Simulation summary

Formula; Method; Remark; Hopping diffusion barrier in the easiest direction [eV]
Cu monomer on Ta(110) with a quarter of the first-layer atoms replaced by Sb; r²SCAN+rVV10; "not checked against measurements; probably depends on the cell's size; the added element's arrangement is assumed"; 0.614